First-principles data

formula, symmetry, method, mean electron effective mass [m_e]
cubic Cs₃O₃Sb, P2₁3, r²SCAN+rVV10, 2.30
monoclinic BaTe₂, C2/m, r²SCAN+rVV10, 0.33
K3Ho3NpS8, R-3m, r²SCAN+rVV10, 4.30
monoclinic KMnCmWO₆, P2₁, r²SCAN+U, 1.60
monoclinic BeCsPaS₄, P2₁/m, r²SCAN+rVV10, 9.40
monoclinic MgO₁₂Pu₃Tl₂, C2/m, DFT-r2SCAN, 8.10
tetragonal As₂CdO₈Th, I-4m2, DFT-r2SCAN, 0.42
BaSr2Cr2O8, C2, r²SCAN+U, 8.80
rhombohedral C₃H₉AlO₉, R-3, r²SCAN+rVV10, 5.70
rhombohedral Br₆Mo, R-3, r²SCAN+rVV10, 0.84
orthorhombic AlBa₃ClSe₄, Pnma, r²SCAN+rVV10, 0.93
orthorhombic F₂OZn₂, Ibam, DFT-r2SCAN, 0.36
monoclinic B₂Ho₂Na₂O₁₀Te, P2₁/c, DFT-r2SCAN, 0.71
monoclinic BeF₆KY, P2₁/m, DFT-r2SCAN, 0.85
monoclinic Hf₂N₂O, P2₁/c, DFT-r2SCAN, 0.67
monoclinic F₄ScTl, C2/c, DFT-r2SCAN, 1.10